| Formula | Symmetry | System | Theory | Remark | Result | measured |
|---|---|---|---|---|---|---|
| RhAl₃ | Pm-3n, cubic | - | r²SCAN | - | volume 14.5 Å³ per atom | - |
| InGa4AlP6 | P3m1 | - | r²SCAN | without LO-TO splitting | top optical phonon 452 cm⁻¹ | - |
| YAgSn₂S₄ | P2/m, monoclinic | - | GGA-PBEsol | - | bulk modulus 70 GPa | - |
| AgIn₃Sb₂Te₂ | P-4m2, tetragonal | +3% biaxial strain parallel to (001), zero out-of-plane strain | HISS+SOC | - | calculated band gap 0.31 eV | - |
| FeSeS | Pmn2₁, orthorhombic | shear strain of +2.25% between the [010] and [001] directions | RS-DDH | - | calculated smallest direct gap 1.672 eV | - |
| Co₄PtNi | P6/mmm, hexagonal | pressurized to 12 GPa | MS-B86bl | - | net moment 1.45 μB per atom | - |
| RuNi₂Cu | P-6m2, hexagonal | biaxially strained by +0.5% in the (11-20) plane | PET-OMat-S (machine-learned potential) | - | volume 12.0 Å³ per atom | - |
| Cu7Ag | Fm-3m | - | GFN1-xTB (tight binding) | - | lowest optical phonon at the zone centre (negative if imaginary) 66.55 cm⁻¹ | - |
| Pb₃GeO₈ | R-3, rhombohedral | - | GGA-PBEsol | - | elastic constant C44 54.13 GPa; Poisson's ratio (Hill average) 0.319; longitudinal speed of sound in a polycrystal 5.191 km/s; transverse speed of sound in a polycrystal 2.678 km/s; elastic Debye temperature 392.2 K | - |
| BaMgSe₂ | R3m, rhombohedral | - | PET-MAD-S 1.6 (machine-learned potential) | - | volume 27.5 Å³ per atom | - |
| K₂Li₄AsSb | Pmm2, orthorhombic | - | WC | - | mean electron mass 0.21 electron masses | - |
| L21 MnCo₂Sn | - | shear strain of +2.25% between the [110] and [001] directions | PBEsol+SOC | - | calculated band gap 0.00 eV | - |
| Mg₄SSe₂Te | Pmm2, orthorhombic | - | MACE-MPA-0+D3(BJ) (machine-learned potential) | - | shear modulus (Hill average) 15.87 GPa; Young's modulus (Hill average) 43.08 GPa; Poisson's ratio (Hill average) 0.357; longitudinal speed of sound in a polycrystal 4.709 km/s; transverse speed of sound in a polycrystal 2.220 km/s; elastic Debye temperature 248.8 K | - |
| TaRuO4 | Cmmm | - | CHGNet 0.3.0 (machine-learned potential) | - | lowest optical phonon at the zone centre (negative if imaginary) -89.00 cm⁻¹ | - |
| B₃AlAsSb₃ | P3m1, trigonal | - | WC | - | density of states within about 0.2 eV of the Fermi level 0.162 states/eV per atom | - |
| GaAlN₂ | P-4m2, tetragonal | pressurized to 7.5 GPa | r²SCAN | - | calculated band gap 3.49 eV | - |
| K₄GaB₃C₄ | Imm2, orthorhombic | - | DFT-LDA | - | density of states within about 0.4 eV of the Fermi level 0.157 states/eV per atom | - |
| WN (tungsten mononitride) | P6₃mc, hexagonal | - | GGA-PBEsol | - | density 16.50 g/cm³; mean distance to the nearest neighbour 2.152 Å; lattice constant a 5.663 Å; lattice constant c 5.736 Å; mean distance from the W site to its 6 nearest neighbours 2.177 Å | WN (phase not stated): density 15940 kg/m³ |
| MnFe2Ni3 | P4/mmm | - | PET-OMat-S (machine-learned potential) | doubtful: the cell is unstable against strain in DFT | elastic constant C11 133.3 GPa; elastic constant C12 194.7 GPa; elastic constant C13 102.9 GPa; elastic constant C33 253.8 GPa; elastic constant C44 87.45 GPa | - |
| Pt₅S₃Se₅Te₂ | P3m1, trigonal | pressurized to 2 GPa | r2SCAN+D3(BJ) | - | density of states within about 0.4 eV of the Fermi level 0.250 states/eV per atom | - |
| MgSbO₂F | P2₁/m, monoclinic | +1% uniaxial deformation along [001] | r2SCAN+rVV10 | - | volume 13.1 Å³ per atom | - |
| Ge₂N₂O | Cmc2₁, orthorhombic | - | r²SCAN | - | mean electronic relative permittivity 3.834; long-wavelength refractive index (mean over directions) 1.958 | Ge2N2O (phase not stated): refractive index 1.8 (film, GeO2 layer nitrided by long ammonia anneal) |
| CuRh₃Al₄ | Im-3m, cubic | - | HISS | - | density of states within about 0.4 eV of the Fermi level 0.325 states/eV per atom; highest zone-centre vibration of the computed cell 338.2 cm⁻¹ | - |
| RbKAuAs | P2₁/m, monoclinic | biaxially strained by -0.75% in the (010) plane | SG4 | doubtful | mean electronic relative permittivity 7.140; long-wavelength refractive index (mean over directions) 2.672 | - |
| kesterite copper zinc tin sulfide | - | +3.6% biaxial strain parallel to (001), zero out-of-plane strain | GGA-PBEsol | - | lowest optical phonon at the zone centre (negative if imaginary) 78.00 cm⁻¹ | - |
| Ca2MgSbAs | Cmc21 | - | r²SCAN | - | bulk modulus 43 GPa | - |
| HgSb₂Se₂Cl₂ | C2/m, monoclinic | biaxially strained by +0.8% in the (001) plane | evGW@r2SCAN | - | calculated band gap 1.80 eV | - |
| MgHg3ZnTe5 | R3m | - | MACE-MPA-0 (machine-learned potential) | - | volume 35.2 Å³ per atom | - |
| Cs6Ag3AuI2 | I4mm | - | MACE-MPA-0+D3(BJ) (machine-learned potential) | - | transverse speed of sound in a polycrystal 1.188 km/s; elastic Debye temperature 112.1 K | - |
| BaRhCu₂ | R3m, rhombohedral | - | GGA-PBEsol | - | elastic constant C13 20.90 GPa; elastic constant C33 111.3 GPa; elastic constant C44 7.62 GPa; Drude plasma energy (mean over directions) 4.220 eV; Drude plasma energy (in the basal plane) 4.896 eV; Drude plasma energy (along c) 2.341 eV | - |
| V3Se2 | I4/mmm | - | HSE06+D3(BJ) | without LO-TO splitting | top optical phonon 406 cm⁻¹ | - |
| Al₆P₂AsSb₃ | P3m1, trigonal | biaxially strained by +1.5% in the (11-20) plane | optB88-vdW | - | energy relative to the unstrained cell 4.507 meV/atom; mean in-plane stress, positive in tension 1.886 GPa | - |